reactant complex of the gas-phase ligand exchange Ir(acac)(cod) + BCl3 → Ir(cod)Cl + BCl2OC(CH3)(CHC(CH3)(O)), singlet; acac: acetylacetonate, cod: 1,5-cyclooctadiene
functional: ωB97X-D3(BJ)
r_Ir–O (bond cleaved in the reaction): 2.14 angstrom
Mayer bond order of the Ir–O bond broken in the reaction: 0.61
r_B–Cl (bond cleaved in the reaction): 1.87 angstrom
Mayer bond order of the B–Cl bond broken in the reaction: 0.99
r(Ir–Cl) for the bond made in the reaction: 2.65 angstrom
MBO of the Ir–Cl bond that forms in the reaction: 0.27

the transition state of the gas-phase protolysis Ir(acac)(CO)2 + (CH3)2NNH2 → Ir(CH3N(CH3)NH)(CO)2 + Hacac, singlet path; Hacac: acetylacetone (enol), acac: acetylacetonate
functional: ωB97X-D3(BJ)
breaking Ir–O bond length: 2.09 angstrom
bond order (Mayer) of the Ir–O bond undergoing cleavage: 0.32
breaking H–N bond length: 2.29 angstrom
bond order (Mayer) of the H–N bond undergoing cleavage: 0.04
bond-forming Ir···N distance: 2.04 angstrom
forming-bond Ir-N Mayer BO: 0.69